DFT results

[r2SCAN+U shifted to the HSE06 gap] FeBPO₄(OH)₂ [P3₂21, #154]: refractive index at 589 nm (across c) = 1.65, refractive index at 589 nm (along c) = 1.67
[r2SCAN+rVV10 shifted to the HSE06 gap] CuInSnSe₄ [I-4, #82]: refractive index at 589 nm (across c) = 3.31, refractive index at 589 nm (along c) = 3.52
[r2SCAN shifted to the HSE06 gap] LaAgO₂ [R-3m, #166]: refractive index at 589 nm (across c) = 2.18, refractive index at 589 nm (along c) = 2.08
[r2SCAN+rVV10 shifted to the HSE06 gap] PbIn2PaBr8 [P2/m]: refractive index at 589 nm (at 35° from c) = 1.96, refractive index at 589 nm (along b) = 2.03, refractive index at 589 nm (at 39° from a) = 2.11
[r2SCAN+rVV10 shifted to the HSE06 gap] palladium(IV) oxide (PdO₂) [R-3m, #166]: refractive index at 589 nm (across c) = 3.39, refractive index at 589 nm (along c) = 2.62
[r2SCAN+rVV10 shifted to the HSE06 gap] MgHg₄S₅ [P3m1, #156]: refractive index at 589 nm (across c) = 2.65, refractive index at 589 nm (along c) = 2.71
[r2SCAN shifted to the HSE06 gap] TbBi2O4Cl [P4/mmm]: refractive index at 589 nm (across c) = 2.33, refractive index at 589 nm (along c) = 2.25
[r2SCAN shifted to the HSE06 gap] Li₃Sm₂TmSe₆ [C2/m, #12]: refractive index at 589 nm (perpendicular to the ab plane) = 2.56, refractive index at 589 nm (along a) = 2.71, refractive index at 589 nm (along b) = 2.71
[r2SCAN+rVV10 shifted to the HSE06 gap] MgHgBr₄ [R-3m, #166]: refractive index at 589 nm (across c) = 2.11, refractive index at 589 nm (along c) = 2.09
[r2SCAN+rVV10 shifted to the HSE06 gap] GaSe₂ [P-1, #2]: refractive index at 589 nm (at 25° from a) = 2.54, refractive index at 589 nm (at 30° from b) = 2.87, refractive index at 589 nm (at 54° from c) = 3.11
[r2SCAN+rVV10 shifted to the HSE06 gap] BaLaO₂I [P2₁/m, #11]: refractive index at 589 nm (nearly perpendicular to the bc plane) = 1.95, refractive index at 589 nm (along b) = 1.98, refractive index at 589 nm (at 6° from c) = 2.01
[r2SCAN+rVV10 shifted to the HSE06 gap] RbNaSn₂As₂ [P3m1, #156]: refractive index at 589 nm (across c) = 4.30, refractive index at 589 nm (along c) = 3.11
[r2SCAN shifted to the HSE06 gap] Sr₃YbIrO₆ [R-3c, #167]: refractive index at 589 nm (across c) = 1.99, refractive index at 589 nm (along c) = 2.52
[r2SCAN shifted to the HSE06 gap] Ba₂P₆O₁₇ [P2₁, #4]: refractive index at 589 nm (along b) = 1.60, refractive index at 589 nm (at 8° from c) = 1.61, refractive index at 589 nm (nearly perpendicular to the bc plane) = 1.61
[r2SCAN+U+rVV10 shifted to the HSE06 gap] KCoMnCl₆ [P1, #1]: refractive index at 589 nm (at 41° from c) = 1.75, refractive index at 589 nm (at 49° from c) = 2.05, refractive index at 589 nm (at 28° from b) = 2.56
[r2SCAN+U+rVV10 shifted to the HSE06 gap] KSn₂VBr₈ [P-1, #2]: refractive index at 589 nm (at 48° from a) = 2.15, refractive index at 589 nm (at 24° from c) = 2.21, refractive index at 589 nm (at 32° from b) = 2.33
[r2SCAN shifted to the HSE06 gap] CaMgTi₂O₆ [C2/c, #15]: refractive index at 589 nm (at 15° from c) = 1.87, refractive index at 589 nm (along b) = 1.97, refractive index at 589 nm (at 31° from a) = 2.00
[r2SCAN shifted to the HSE06 gap] SrTbCuSe₃ [Cmcm, #63]: refractive index at 589 nm (along a) = 2.82, refractive index at 589 nm (along b) = 2.72, refractive index at 589 nm (along c) = 2.80
[r2SCAN+rVV10 shifted to the HSE06 gap] FrGdCdSe₃ [Cmcm, #63]: refractive index at 589 nm (along a) = 2.52, refractive index at 589 nm (along b) = 2.39, refractive index at 589 nm (along c) = 2.55
[r2SCAN+rVV10 shifted to the HSE06 gap] SrAu₂SiSe₄ [I222, #23]: refractive index at 589 nm (along a) = 3.04, refractive index at 589 nm (along b) = 2.74, refractive index at 589 nm (along c) = 2.99
[r2SCAN+rVV10 shifted to the HSE06 gap] Rb₂USe₃S [Immm, #71]: refractive index at 589 nm (along a) = 1.73, refractive index at 589 nm (along b) = 1.96, refractive index at 589 nm (along c) = 2.56
[r2SCAN+U shifted to the HSE06 gap] CsMn(CO₃)₂ [P-1, #2]: refractive index at 589 nm (at 43° from c) = 1.59, refractive index at 589 nm (at 48° from c) = 1.86, refractive index at 589 nm (at 21° from a) = 1.99
[r2SCAN+rVV10 shifted to the HSE06 gap] Sr₂Sb₃ [P2₁/c, #14]: refractive index at 589 nm (along b) = 3.07, refractive index at 589 nm (at 19° from c) = 3.77, refractive index at 589 nm (at 19° from a) = 3.78
[r2SCAN+U shifted to the HSE06 gap] CaVP₂O₇ [P-1, #2]: refractive index at 589 nm (at 15° from c) = 1.70, refractive index at 589 nm (nearly perpendicular to the bc plane) = 1.71, refractive index at 589 nm (at 10° from b) = 1.72
[r2SCAN+U+rVV10 shifted to the HSE06 gap] Li₂MnI₅ [Cm, #8]: refractive index at 589 nm (at 8° from b) = 1.44, refractive index at 589 nm (nearly perpendicular to the bc plane) = 1.48, refractive index at 589 nm (along c) = 1.96
[r2SCAN shifted to the HSE06 gap] Zr₂Pd₂AlSb [I-42d, #122]: refractive index at 589 nm (across c) = 4.99, refractive index at 589 nm (along c) = 5.46
[r2SCAN+rVV10 shifted to the HSE06 gap] InSn₃Cl₇ [C2/m, #12]: refractive index at 589 nm (at 26° from c) = 2.32, refractive index at 589 nm (at 43° from a) = 2.41, refractive index at 589 nm (along b) = 2.48
[r2SCAN+rVV10 shifted to the HSE06 gap] La2AgGaSe5 [Cmc21]: refractive index at 589 nm (along a) = 3.24, refractive index at 589 nm (along b) = 3.29, refractive index at 589 nm (along c) = 3.30
[r2SCAN+rVV10 shifted to the HSE06 gap] BaPu2Se4 [Cmcm]: refractive index at 589 nm (along a) = 3.17, refractive index at 589 nm (along b) = 2.87, refractive index at 589 nm (along c) = 2.76
[r2SCAN+rVV10 shifted to the HSE06 gap] InPTe4 [P-42c]: refractive index at 589 nm (across c) = 3.90, refractive index at 589 nm (along c) = 3.98
[r2SCAN+rVV10 shifted to the HSE06 gap] Rb₄KCuSb₂ [R-3m, #166]: refractive index at 589 nm (across c) = 3.01, refractive index at 589 nm (along c) = 4.08
[r2SCAN+rVV10 shifted to the HSE06 gap] Rb₂SnSbH [P2₁/m, #11]: refractive index at 589 nm (at 50° from a) = 2.48, refractive index at 589 nm (at 38° from c) = 2.84, refractive index at 589 nm (along b) = 4.06